Simulation summary

At the PBEsol level, Pb replacing Ga (Pb_Ga) in cubic ordered In0.75Ga0.25P (space group P-43m, #215) (substitution level 1/4) shows a substitution energy of 1.72 eV.

At the PET-OMat-S (machine-learned potential) level, Ga replacing Sn (Ga_Sn) (site 1 of 2) in epsilon-AuSn2 (substitution level 1/16) shows a substitution energy of 0.03 eV.

According to LDA, Bi replacing S (Bi_S) in cubic gold(I) sulfide (space group Pn-3m, #224) (substitution level 1/8) (remark: doubtful: it includes the strain energy of another functional's geometry) has a substitution energy of 3.54 eV.

At the PBE level, Al substituting for Si (10-fold site) in CoNiSi4 (space group Pmmn) (1 in 16) (remark: doubtful: it includes the strain energy of another functional's geometry) shows a substitution energy of -0.28 eV.

According to PBE+D3, Hg replacing Ga (Hg_Ga) (next to 1 Ga and 3 Se) in trigonal ordered In0.25Ga0.75Te0.5Se0.5 (space group P3m1, #156) (substitution level 1/12) (remark: doubtful: it includes the strain energy of another functional's geometry) has a substitution energy of 0.35 eV.

At the LDA level, Al replacing Zn (Al_Zn) (site 2 of 4) in trigonal Mg2 S3 Se3 Zn4 (space group P3m1, #156) (substitution level 1/12) (remark: doubtful: it includes the strain energy of another functional's geometry) shows a substitution energy of 0.79 eV.

According to PET-OMat-S (machine-learned potential), Pb replacing Sb (Pb_Sb) in tetragonal Ge1 Nb1 Sb1 (space group P4/nmm, #129) (substitution level 1/8) has a substitution energy of 1.03 eV.

At the PBE level, Ni replacing Co (Ni_Co) in C15 TaCo2 (substitution level 1/16) shows a substitution energy of -0.04 eV.

At the PBE level, Hf substituting for Mo (site 1 of 2) in TaNbMo2P4 (space group Amm2) (1 in 6) (remark: doubtful: it relaxed to a cell whose proportions differ from the given one's by over 8%) shows a substitution energy of -1.19 eV.

At the r2SCAN level, C substituting for N (next to 3 Ge and 1 Sn) in SnGe2N4 (space group Imma) (1 in 16) (remark: doubtful: it includes the strain energy of another functional's geometry) shows a substitution energy of 2.97 eV.

According to PBEsol, Ge replacing Sb (Ge_Sb) (site 2 of 4) in orthorhombic Al1 Ga3 In2 Sb6 (space group Pmm2, #25) (substitution level 1/12) (remark: doubtful) has a substitution energy of 0.52 eV.

According to PBEsol, Cu replacing Zn (Cu_Zn) (site 2 of 3) in monoclinic ordered Mg0.5Zn0.5O (space group Cm, #8) (substitution level 1/9) has a substitution energy of 2.66 eV.